Calculated properties

monoclinic Rb3Ce2TmS6 (space group C2/m) was studied in r2SCAN+rVV10, where its electron density of states mass equals 1.7 m_e, its effective density of conduction states at 300 K equals 5.8e+19 per cm³, its distance to the next conduction band of its spin equals 0.08 eV, its hole density of states mass equals 32 m_e, its effective density of valence states at 300 K equals 4.5e+21 per cm³ and its distance to the next valence band of its spin equals 0.00 eV.